Relaxed structures from a DFT study of the reaction SiHCl3* → SiCl3* + H* on Si-terminated NbSi2(10-12) precovered with 7.8 CH3 per nm²

They can include metastable forms and reference structures, such as a clean host or a free molecule. Learned potentials proposed many of the starting structures, and made any amorphous part.

A slab (C12H36Nb27Si60), relaxed in rev-vdW-DF2 with the first 45 atoms held:
135
Lattice="14.3393 0 0 -4.658 10.7008 0 0 0 25" pbc="T T F"
Si 10.837 1.617 6
Si 6.56 2.243 6.037
Si -0.275 5.184 6
Si 9.787 5.81 6.037
Si 2.952 8.751 6
Si -1.325 9.377 6.037
Si 13.782 0.504 6.487
Si 2.67 4.071 6.487
Si 5.897 7.638 6.487
Nb 8.364 0.541 6.881
Si 4.105 1.081 6.863
Nb 11.592 4.108 6.881
Si 7.332 4.648 6.863
Nb 0.479 7.674 6.881
Si 10.559 8.215 6.863
Nb 0.284 2.986 7.313
Nb 3.511 6.553 7.313
Nb 6.738 10.12 7.313
Nb 1.702 0.082 7.744
Nb 4.929 3.648 7.744
Nb 8.156 7.215 7.744
Si 9.119 3.031 7.763
Si -1.993 6.598 7.763
Si 1.234 10.165 7.763
Si 12.238 1.901 8.138
Si 1.126 5.468 8.138
Si 4.353 9.035 8.138
Si 6.803 2.023 8.588
Si 2.526 2.649 8.626
Si 10.03 5.59 8.588
Si 5.753 6.216 8.626
Si -1.082 9.157 8.588
Si 8.981 9.783 8.626
Si 9.748 0.911 9.076
Si -1.364 4.478 9.076
Si 1.863 8.045 9.076
Nb 4.331 0.947 9.47
Si 0.071 1.487 9.451
Nb 7.558 4.514 9.47
Si 3.298 5.054 9.451
Nb 10.785 8.081 9.47
Si 6.525 8.621 9.451
Nb 10.589 3.393 9.901
Nb -0.523 6.96 9.901
Nb 2.704 10.526 9.901
Si 5.117 3.452 10.328
Nb 0.909 4.064 10.305
Si 8.323 7.003 10.308
Nb 4.126 7.613 10.274
Si -2.796 10.59 10.326
Nb 12.005 0.495 10.358
Si 8.226 2.308 10.7
Si 11.447 5.854 10.656
Si 0.335 9.432 10.69
Si 4.957 10.216 11.142
Si 2.71 2.428 11.226
Si 1.726 6.649 11.159
Si 12.82 3.055 11.266
Si 5.955 5.992 11.341
Si 9.174 9.584 11.335
Si 5.714 1.338 11.745
Si -2.193 8.527 11.742
Si 8.884 4.888 11.839
Nb 0.319 1.397 11.986
Nb 3.506 4.963 11.984
Nb 6.738 8.546 11.972
Si -0.701 5.415 12.074
Si 10.421 1.909 12.171
Si 2.586 8.986 12.167
Nb 9.844 7.309 12.336
Nb 3.363 0.222 12.407
Nb 6.57 3.729 12.51
Nb 7.987 0.811 12.765
Nb 11.197 4.515 12.8
Nb 0.138 8 12.801
Si 1.182 4.104 12.928
Si 4.338 7.355 12.862
Si 12.291 0.336 13.057
Si 4.198 2.741 13.119
Si 7.46 6.416 13.304
Si -3.674 9.927 13.285
Si -2.077 6.845 13.497
Si 1.052 10.294 13.52
Si 8.958 3.098 13.703
Si 4.913 9.593 13.703
Si 2.029 6.423 13.81
H 11.832 3.039 14.229
Si -0.05 2.556 14.309
H 3.024 0.796 14.511
H 9.78 6.883 14.469
C 3.516 1.811 14.636
H -1.504 4.571 14.647
H 10.416 5.234 14.61
C 10.758 6.326 14.603
C 12.686 3.489 14.805
C 6.157 3.828 14.823
H 7.643 0.842 14.881
C 6.679 0.256 15.035
C 12.082 0.343 14.981
H 2.709 2.438 15.025
H 5.302 4.492 15.041
C 7.324 6.6 15.213
C -3.862 9.51 15.151
H 11.08 0.691 15.263
H 5.921 2.849 15.262
H 7.533 10.007 15.329
H 4.269 1.676 15.42
H 7.004 4.207 15.399
H 7.622 7.633 15.448
H 9.579 8.918 15.378
H 12.827 0.946 15.513
H -2.974 8.95 15.485
H 6.068 0.932 15.646
C 9.218 3.09 15.618
C 2.366 5.991 15.65
H 6.295 6.444 15.566
C 4.836 9.237 15.603
H 2.316 10.093 15.644
H 11.016 6.519 15.657
H -3.919 10.44 15.731
H 10.149 2.55 15.843
H 3.132 5.208 15.765
H 7.98 5.916 15.772
H 3.965 8.602 15.825
H 12.402 3.36 15.861
H 5.732 8.7 15.94
C 0.632 2.33 16.097
H 8.388 2.576 16.126
H 9.304 4.096 16.057
H 1.427 5.651 16.115
H 1.413 1.578 16.239
H 2.699 6.889 16.194
H 4.744 10.167 16.185
H 1.024 3.297 16.455
H -0.212 2.066 16.755
